DFT results

Formula; Symmetry; Method; Result
Ti2SnN; P63/mmc; PET-OMAD-S (machine-learned potential); "elastic stiffness coefficient c44 78.06 GPa; ν (Hill average) 0.305; longitudinal sound velocity vl (polycrystalline) 5.748 km s⁻¹; polycrystalline transverse sound velocity 3.045 km s⁻¹; θD^el 420.5 K"
V-W-Ru compound VWRu; P4/nmm; PET-OMat-S (machine-learned potential); "elastic stiffness coefficient c44 88.26 GPa; ν (Hill average) 0.328; longitudinal sound velocity vl (polycrystalline) 5.344 km s⁻¹; polycrystalline transverse sound velocity 2.706 km s⁻¹; θD^el 369.7 K"
Mg-Rh-Ag compound Mg6RhAg; I4/mmm; PET-OMat-S (machine-learned potential); "elastic stiffness coefficient c44 47.86 GPa; ν (Hill average) 0.282; longitudinal sound velocity vl (polycrystalline) 4.758 km s⁻¹; polycrystalline transverse sound velocity 2.619 km s⁻¹; θD^el 323.1 K"
P2PbSe6Sn2; P-3; PET-OMAD-S (machine-learned potential); "elastic stiffness coefficient c44 18.00 GPa; highest Γ-point phonon frequency of the simulation cell 350.9 cm⁻¹; mixing enthalpy with respect to P-3 Sn3P2Se6 and P-3 Pb3P2Se6 3.776 meV per atom; ν (Hill average) 0.362; longitudinal sound velocity vl (polycrystalline) 3.078 km s⁻¹; polycrystalline transverse sound velocity 1.431 km s⁻¹"
Zr3VIn2C2; P3m1; MACE-MPA-0 (machine-learned potential); "elastic stiffness coefficient c44 64.25 GPa; ν (Hill average) 0.279; longitudinal sound velocity vl (polycrystalline) 5.608 km s⁻¹; polycrystalline transverse sound velocity 3.107 km s⁻¹; θD^el 399.4 K"
Al6Ga2N7P; P3m1; SevenNet-l3i5 (machine-learned potential); "elastic stiffness coefficient c44 31.80 GPa; ν (Hill average) 0.337; Vickers hardness HV from an empirical formula 8.694 GPa"
strontium lanthanum telluride (Sr2LaTe3); P-3m1; PET-MAD-S 1.6 (machine-learned potential); "elastic stiffness coefficient c44 29.30 GPa; ν (Hill average) 0.308; longitudinal sound velocity vl (polycrystalline) 3.368 km s⁻¹; polycrystalline transverse sound velocity 1.775 km s⁻¹; θD^el 178.5 K"
S5TeZr3; R3; PET-OMat-S+D3(BJ) (machine-learned potential); "elastic stiffness coefficient c44 13.20 GPa; highest Γ-point phonon frequency of the simulation cell 319.5 cm⁻¹; ν (Hill average) 0.203"
Ni-Cu-Al compound Ni2CuAl2; R3m; PET-OMat-S (machine-learned potential); "elastic stiffness coefficient c44 56.24 GPa; ν (Hill average) 0.322; longitudinal sound velocity vl (polycrystalline) 5.736 km s⁻¹; polycrystalline transverse sound velocity 2.938 km s⁻¹; θD^el 422.5 K"
FeCo4Al5; P4/mmm; SevenNet-0 (machine-learned potential); "elastic stiffness coefficient c44 112.3 GPa; ν (Hill average) 0.310; longitudinal sound velocity vl (polycrystalline) 6.991 km s⁻¹; polycrystalline transverse sound velocity 3.665 km s⁻¹; θD^el 538.4 K"
V2MoAu; P4/nmm; PET-OMat-S (machine-learned potential); "elastic stiffness coefficient c44 39.53 GPa; ν (Hill average) 0.369; longitudinal sound velocity vl (polycrystalline) 4.762 km s⁻¹; polycrystalline transverse sound velocity 2.171 km s⁻¹; θD^el 294.5 K"
MgIrRhAl; F-43m; DFT (PBEsol); "elastic stiffness coefficient c44 111.6 GPa; ν (Hill average) 0.264; longitudinal sound velocity vl (polycrystalline) 5.628 km s⁻¹; polycrystalline transverse sound velocity 3.187 km s⁻¹; θD^el 440.1 K"